Simulation summary

Within PET-OMat-S (machine-learned potential), GaMg2Pd3 (P-3m1, #164) is found to have an elastic tensor component C11 of 167.7 GPa, an elastic tensor component C12 of 92.55 GPa, an elastic tensor component C13 of 69.25 GPa, an elastic tensor component C33 of 188.1 GPa and an elastic tensor component C44 of 17.54 GPa.

Ag2B2SeTe3 (C2, #5) was studied in HSE06, where its average distance between Se and its 2 nearest neighbours equals 2.076 angstrom and its average distance between Te and its 2 nearest neighbours equals 2.295 angstrom.

Al2As3B (P3m1, #156) (+2% (0001) biaxial strain) was studied in B3PW91, where its calculated band-gap energy equals 1.44 eV.

As2B3Sb (Imm2, #44) was studied in HSE06, where its calculated smallest direct gap equals 2.042 eV.

Within PET-OMat-S (machine-learned potential), Zn4STe3 (C2/m) is found to have an average volume per atom of 22.7 Å^3/atom.

Within HSE06, LuFCl2 (C2/c) (remark: doubtful) is found to have an orientationally averaged effective hole mass (harmonic average) of 1.372 m_e.

Within MACE-MPA-0 (machine-learned potential), Ti2Pt3 (C2/m) (remark: without LO-TO splitting) is found to have a top zone-centre optical mode of 243 1/cm.

Within optB88-vdW, Cu2ZnSiSTe3 (Cm) (remark: doubtful: the gap is so narrow that the bands may be inverted) is found to have a me* of 0.07 m_e.